Computed values

Ga2 In1 N1 O3 (Ima2, no. 46)
functional: HSE06 hybrid DFT
energy of formation: -1.30 eV/atom

Zn4In3Al3Sb2N12 (P1)
functional: r2SCAN+rVV10
energy of formation: -0.45 eV/atom